First-principles data

1. bixbyite-structure Y2O3(111) after fluorination, 9.3 F·nm⁻², etch step *YF3 + *O + HF(g) + H2O(g) → *YF3-F + *O-H + H2O(g) (HF splitting its H-F bond over YF3 and O, with H2O as the proton's relay), in-plane cell area of 1.94 nm²: rev-vdW-DF2//r²SCAN+rVV10 (remark: not checked against measurements; an adsorbed atom ends beneath the surface; the surface has many forms, and lower ones may exist) energy of the separated products relative to the separated reactants for the best site found -0.56 eV
2. amorphous oxide with a metal composition of In:Ga:Zn = 3:2:1, O atom (bonded to 2 In, 1 Ga and 1 Zn at 1.98 to 2.25 Å), pristine structure from quench run 5: HSE06 on r²SCAN geometries (remark: such values missed their lab check; a learned potential made the glass; the sign means little, as η is near 1) oxygen-17 quadrupolar coupling C_Q -2.13 MHz
3. H-covered (000-1) surface of InN, reaction GaCH3(g) + H* → GaH(CH3)* (insertion in a surface bond) at a surface N atom, 75% H coverage of the top-layer atoms, lateral cell area 1.30 nm²: r²SCAN+rVV10 zero-point vibrational energy (ZPVE) correction to the barrier height, measured from the adsorbed state -0.17 eV, ZPE correction to the apparent activation barrier, measured from the separated reactants -0.11 eV, ZPE shift of the initial-state adsorption energy (before reaction) 0.06 eV, ZPE contribution to the overall reaction energy, from the separated reactants to the product -0.01 eV
4. amorphous Al2O3/amorphous SiO2 heterostructure, interstitial H (charge +1; 1.5 Å into the amorphous SiO2 from the interface; nearest its centre are H at 0.0 Å, O at 1.0 Å and O at 2.0 Å) in a stack: PBEsol on HSE06 geometries (remark: atoms' shifts narrowly missed their lab check; one small model of the interface; includes a wider rearrangement of the stack) change in O 1s binding energy on introducing the defect (initial-state model, single atom, lower in value of 2 kinds of site 3.5 Å from the defect centre) 0.10 eV
5. non-crystalline In-Ga oxide of metal composition In:Ga = 2:1, O atom (neighbours Ga at 1.84 Å (which has 4 O), Ga at 1.86 Å (5 O), In at 2.05 Å (6 O); 3.53 Å from the defect) at an O vacancy with one H 4.3 Å away (charge -1; as H on metal; the missing O was bonded to 2 In and 1 Ga; the metals nearest to the vacant site are In at 1.8 Å, In at 2.0 Å, In at 2.2 Å, In at 2.3 Å and In at 3.8 Å): LAK ΔSCF on r²SCAN geometries (remark: not checked against measurements; a learned potential made the glass; it may ionize in a larger cell; metals trap two of the electrons, and in HSE06 such forms are almost never as stable as charge +1; without the cell's charged background, about 0.2 eV higher per unit of positive charge) core-electron binding energy shift ΔCEBE of O 1s from the O mean in the defect-free film -0.53 eV
6. Be at the Cu(111)/TiN(111) coincidence interface with N-terminated TiN, 1 solute per 0.66 nm², 4:3 surface unit cell match, twist angle 30°, TiN strain -2.4% and -2.4%: GGA-PBEsol (remark: not checked against measurements; an idealized interface, with no sites tried inside the TiN) impurity segregation energy from substitutional solution in bulk copper, energetically most favourable site (negative if bound) -0.98 eV
7. elementary step *CH3CH2OH → *CH2CH2OH + *H on Ru(0001) in the presence of 1.9 adsorbed MeCp per nm², A = 1.59 nm²: RPBE//rev-vdW-DF2 Ea,rev (from separately adsorbed products) 1.04 eV
8. reaction TiCpCl3* → TiCpCl2* + Cl* on Al-terminated γ-TiAl(110) precovered with 3.7 CH3CH(CH2)CH3 per nm², A = 1.37 nm²: harmonic transition-state theory on r²SCAN+rVV10//rev-vdW-DF2 (remark: the same calculation in rev-vdW-DF2 missed its lab check on clean surfaces' barriers; the barrier may be too high, as the path starts above the reactants' lowest state; the surface itself rearranges; the energy of spin polarization is rev-vdW-DF2's; the layer rearranges into a higher form than its reference, and a lower one may exist; may include a further rebuilding of the surface; the slab's lower magnetic state isn't used; may be too fast, as any rise to the separated fragments isn't counted) log₁₀ of the reaction probability per gas-surface collision at 300 °C, without blocking by the layer -6.0
9. gaseous AlMe3(thf), name: trimethyl(tetrahydrofuran)aluminium: binary-encounter-Bethe (BEB) theory on G0W0 levels//ωB97X-D3(BJ) (remark: not checked against measurements) electron energy at the peak of the ionisation cross section 72 eV
10. strained SiO2 cluster model Si(OH)2O(SiH2O) (ring), Si-O bond of Si(OH)2-O, aqueous cleavage by HF with HCl, reactants plus 3 explicit H2O, preformed etchant complex conc. 1 M, associative mechanism: ωB97M-V/SMD//B3LYP-D4 (remark: this method missed its lab check; a structure keeps a stray imaginary mode) electronic energy ΔE of the addition intermediate referenced to the free reactants -84.3 kJ/mol
11. H interstitial in low-density amorphous InGaZnO4 (5.24 g/cm³), mean over samples: DD-PBE0 + transition-state theory with r²SCAN prefactors (remark: a learned potential made the glass; the activation energy is too high, to judge by measurements) log10 of the defect diffusivity in cm²/s, charge +1, 100 °C -18.0, log10 of the defect diffusivity in cm²/s, charge +1, 200 °C -14.5, log10 of the defect diffusivity in cm²/s, charge +1, 300 °C -12.3, log10 of the defect diffusivity in cm²/s, charge +1, 400 °C -10.8
12. N-doped amorphous Ga-Zn-O (one N_O, Ga:Zn = 1:1), on a host O site, original nearest neighbours Ga (1.86 Å), Ga (1.87 Å) and Zn (1.93 Å): r²SCAN (remark: a learned potential made the glass; not checked against measurements, and a related check on crystals missed; a single hole may be bound too weakly; one site in one model) (0/−) level's depth below the conduction band minimum 0.96 eV, (0/−) level relative to the valence band maximum 0.93 eV